Computed values

Calculations on Ti solute at the Σ5(310)[001] STGB in fcc Al (one impurity atom per 1.01 nm²) with DFT-PBEsol (remark: the same calculation in r2SCAN missed its lab check; may depend on the cell's size) yield an impurity segregation energy from substitutional solution in bulk aluminum, energetically most favourable site (negative if bound) of -0.08 eV.
With DFT-PBEsol, we obtain for the band of the O-H stretch of hydrogen-bonded OH bonded to Si (the lower in wavenumber of 2 such; 4 modes per cell) at the reacting site before the step O-H* + HfCl4 → O-HfCl3* + HCl on α-quartz SiO2(0001) covered with geminal silanols at a density of 9.7 nm⁻² (supercell cross-section 1.4 nm²) (remark: not checked against measurements) an IR intensity per cell with the field normal to the surface of 15 km/mol.
With r2SCAN-D4/SMD//B3LYP-D4, we obtain for cleavage of SiF3-SiH2PH2 at its Si-Si bond by OH⁻ in water, as a cluster model for phosphorus-doped silicon (microsolvated by 3 extra waters, 1 mol/L etchant, associative route) (remark: this method missed its lab check; in ωB97M-V/SMD it lies below a neighboring minimum, so is no barrier from that side) a free energy of the third transition state (2 hydrogen transfers) relative to the isolated reactants at 25 °C of -23.6 kJ/mol.
Calculations on the O PKA in HfO2 (baddeleyite-type monoclinic phase with a < b < c and β = 99°, 192-atom cell, T = 0 K, primary knock-on atom bonded to 3 Hf, launched ~3° off [100] and 34° from head-on with a bonded neighbour, aimed to miss the O atom 2.8 Å ahead by 1.1 Å) with r2SCAN molecular dynamics yield a peak kinetic energy of any non-PKA atom (11.9 eV recoil) of 1.6 eV, a peak kinetic energy of any non-PKA atom (14.3 eV recoil) of 1.7 eV, a peak kinetic energy of any non-PKA atom (17.2 eV recoil) of 1.6 eV, a peak kinetic energy of any non-PKA atom (20.6 eV recoil) of 1.6 eV, a peak kinetic energy of any non-PKA atom (24.8 eV recoil) of 3.3 eV and a peak kinetic energy of any non-PKA atom (27.1 eV recoil) of 4.0 eV.